First-principles data

Formula, Symmetry, Case, Method, Remark, Result
TlSe-type InGaTe2, -, -3% biaxial strain in the (100) plane, PBEsol, -, strain energy 11.87 meV per atom; average in-plane stress (σxx + σyy)/2 (tensile > 0) -2.232 GPa
strontium cobalt palladium oxide (SrCoPdO6), P-31m, +1% uniaxial strain along [0001], PBEsol, doubtful, strain energy 0.248 meV per atom
Pb2CdSn2S5, R-3m, -0.5% biaxial strain in the (0001) plane, PBEsol, -, strain energy 0.466 meV per atom; average in-plane stress (σxx + σyy)/2 (tensile > 0) -0.453 GPa
Li4SiGeS6, Cm, -1.5% biaxial strain in the (001) plane, PET-MAD-S 1.6 (machine-learned potential), -, strain energy 2.120 meV per atom; average in-plane stress (σxx + σyy)/2 (tensile > 0) -1.194 GPa